First-principles data

amorphous Co80Hf20 by DFT (r2SCAN) (remark: a learned potential made the glass; the density missed its lab check) → Young's modulus 133.542 GPa, mean coordination by solid-angle shells 12.465, mean bond length by solid-angle shells 2.632 Å